Cs2HF2I [P4/mbm] was studied in r2SCAN+rVV10, where its ΔEf equals -2.2 eV per atom.
WSiO5 [P321] was studied in r2SCAN+rVV10, where its ΔEf equals -2.6 eV per atom.
A (0 0 1) slab of Ti3Ge3Sb2S [Cmme] was studied in r2SCAN meta-GGA, where its surface energy equals 0.6 J m⁻².
Interstitial H in Cs3As2I9 [P-3m1] was studied in r2SCAN+rVV10, against HSE06's band edges, where its deepest defect level measured from the nearest band edge equals 0.66 eV, its donor CTL below the CB minimum equals 0.66 eV and its interstitial hydrogen acceptor energy EA − EV equals 1.29 eV.